Within GGA-PBEsol, the (0001) surface of hcp Rh (P63/mmc) (8.8 Å film) is found to have a surface energy of 2.39 J/m2.